corundum (Al2O3), O–O complex (O_{i}–O_{i}), q = +2, point group C1; HSE06 at r2SCAN's lattice; shortest O–O bond length at the defect 1.303 Å; O–O distance, 2nd shortest at the defect 1.370 Å